DFT results

La<sub>4</sub>Cu<sub>3</sub>Si<sub>3</sub>Br in P-6m2, No. 187 | r2SCAN meta-GGA (remark: the magnetic order is undecided) | magnetization M: 0.11 μB/atom